Computed values

Q: What does DFT (LDA) give for the (010) facet of CuCoSi2 (Pmc21) (5.8 Å film)?
A: The density of states within about 0.2 eV of the Fermi level is 0.643 states/eV per atom.

Q: What does DFT (PBE) give for the (111) facet of fcc Ru (6.5 Å film)?
A: The density of states within about 0.2 eV of the Fermi level is 0.966 states/eV per atom.

Q: What does DFT (r2SCAN) give for the (010) facet of FeSb2 (Pnnm) (16.1 Å film) (remark: doubtful)?
A: The density of states within about 0.2 eV of the Fermi level is 0.230 states/eV per atom.

Q: What does DFT (PBEsol) give for the (100) facet of ordered In0.2Ga0.8 (P4/nbm) (8.6 Å film)?
A: The density of states within about 0.2 eV of the Fermi level is 0.349 states/eV per atom.

Q: What does DFT (LDA) give for NiPd (R-3m)?
A: The density of states within about 0.2 eV of the Fermi level is 1.584 states/eV per atom, the mean Fermi velocity is 2.986 10⁵ m/s, the spin polarisation near the Fermi level is -74.49 % and the largest spin moment on one atom is 0.816 μB.

Q: What does DFT (PBEsol) give for the (010) surface of W2Mo (Fmmm) (6.7 Å film)?
A: The density of states within about 0.2 eV of the Fermi level is 0.881 states/eV per atom.

Task: estimate the DFT (LDA) result for Cu2NiCo (Pmmm).
Answer: density of states within about 0.2 eV of the Fermi level 1.257 states/eV per atom, mean Fermi velocity 2.373 10⁵ m/s, spin polarisation near the Fermi level -64.73 % and largest spin moment on one atom 1.523 μB

Q: What does revPBE give for a slab cut parallel to the (110) plane of TiCo (about 8 Å thick)?
A: The density of states within about 0.2 eV of the Fermi level is 0.789 states/eV per atom, the spin polarisation near the Fermi level is 24.66 % and the largest spin moment on one atom is 0.683 μB.